DFT results

With r2SCAN+rVV10 with HSE06 band edges, we obtain for Fddd RuGa<sub>2</sub>(010) on top of Pnma Ca<sub>2</sub>Ge(100) a hole barrier from RuGa<sub>2</sub> into Ca<sub>2</sub>Ge of 0.600 eV and an electron barrier from Ca<sub>2</sub>Ge into RuGa<sub>2</sub> of 0.494 eV.

With r2SCAN+rVV10, we obtain for R-3m Sb(0001)/F-43m BP(111)B (remark: this method failed a lab check: work of separation) a W<sub>sep</sub> of 0.733 J/m^2.

Calculations on P4<sub>2</sub>/nmc ZrO<sub>2</sub>(001)/Cmcm DyCl<sub>3</sub>(001) with r2SCAN+rVV10 yield a W<sub>sep</sub> of 0.717 J/m^2, a minimum interfacial distance of 2.15 Å and an interface dipole barrier of -0.560 eV.

Calculations on Cmcm MgTi2O5(001) on P-3m1 MgI2(0001) with r2SCAN+rVV10 yield a W<sub>sep</sub> of 0.281 J/m^2, a minimum interfacial distance of 3.22 Å and an interface dipole barrier of 0.372 eV.

Calculations on Im-3m V(110)/F-43m AlSb(110) with r2SCAN+rVV10 (remark: this method failed a lab check: work of separation) yield a W<sub>sep</sub> of 2.50 J/m^2.

Calculations on MoS<sub>2</sub> monolayer/CuZn(110) with r2SCAN+rVV10 with HSE06 band edges (remark: this method failed a lab check: a barrier's change between two contacts, against spectra) yield an n-type SBH of 0.466 eV and a p-type SBH of 1.61 eV.

With r2SCAN+rVV10, we obtain for P4/mbm Hf3Ge2(100) on Fm-3m Au(100), fit 4 a W<sub>sep</sub> of 3.77 J/m^2, a minimum interfacial distance of 2.47 Å and a CPD of -1.58 eV.

With r2SCAN+rVV10 with HSE06 band edges, we obtain for a Fm-3m NbN(100)/Pnma Sr<sub>2</sub>Ge(100) stack (remark: this method failed a lab check: a barrier's change between two metals on one substrate) an n-type SBH of 0.531 eV and a p-type SBH of 0.253 eV.

With r2SCAN+rVV10, we obtain for F-43m GaAs(110) on Pnma Sb2S3(100) a W<sub>sep</sub> of 0.298 J/m^2, a minimum interfacial distance of 2.54 Å and an interface dipole barrier of 0.811 eV.

With r2SCAN+rVV10, we obtain for P6<sub>3</sub>/mmc InGaO<sub>3</sub>(0001)/P-3m1 Pd<sub>3</sub>P<sub>2</sub>S<sub>8</sub>(0001) a W<sub>sep</sub> of 0.473 J/m^2, a minimum interfacial distance of 2.58 Å and an interface dipole barrier of 0.621 eV.

With r2SCAN+rVV10, we obtain for P6<sub>3</sub>/mmc RhTe(10-10)/I-42d AgAlTe<sub>2</sub>(101) a minimum interfacial distance of 2.68 Å and an interface dipole barrier of 0.173 eV.

With r2SCAN+rVV10, we obtain for P6<sub>3</sub>/mmc TaS<sub>2</sub>(0001)/P6<sub>3</sub>/mmc PtSb(10-10) a W<sub>sep</sub> of 0.527 J/m^2, a minimum interfacial distance of 2.83 Å and a CPD of 1.42 eV.

With DFT (r2SCAN), we obtain for SnHf (space group P2<sub>1</sub>3, #198) a D<sub>calc</sub> of 10.99 g/cm³, an energy relative to competing phases of 98 meV/atom, an energy of cohesion of 5.11 eV/atom and a total DOS at the Fermi energy of 0.86 per eV per atom.

With r2SCAN+rVV10, we obtain for Fm-3m Ni(111)/C2/c SnNb<sub>2</sub>O<sub>6</sub>(001) a minimum interfacial distance of 1.95 Å and an interface dipole barrier of -0.0280 eV.

Calculations on Cmcm BaPd(010)/F-43m NbFeSb(110) with r2SCAN+rVV10 yield a minimum interfacial distance of 2.67 Å and an interface dipole barrier of -2.06 eV.

Calculations on MoSSe monolayer (Se side down)/CoSi<sub>2</sub>(111) with r2SCAN+rVV10 yield an ideal work of separation (unrelaxed) of 0.394 J/m^2, an interlayer spacing at the contact of 3.12 Å, a contact work function of 5.28 eV and a sheet-induced vacuum level shift of 0.471 eV.